cubic Na3SbSe4 (0 0 1) surface (I-43m, cubic), 18.5-Å-thick slab | DFT-PBEsol | mean distance to the nearest neighbour 2.694 Å | distance between the film's outermost nuclei 17.73 Å | shortest distance between two atoms 2.482 Å
ZnSiN2 (11-20) surface (P3m1, trigonal), 4.6-Å-thick slab | DFT-PBE | mean distance to the nearest neighbour 1.763 Å | distance between the film's outermost nuclei 3.471 Å | shortest distance between two atoms 1.643 Å
Cd3ZnSe2Te2 (P3m1), (11-20) surface, 8.9 Å film | DFT-PBE | mean distance to the nearest neighbour 2.628 Å | distance between the film's outermost nuclei 7.617 Å | shortest distance between two atoms 2.401 Å
CrAu4 (I4/m), (110) surface, 9.2 Å film | DFT-PBE | mean distance to the nearest neighbour 2.819 Å | distance between the film's outermost nuclei 8.064 Å | shortest distance between two atoms 2.775 Å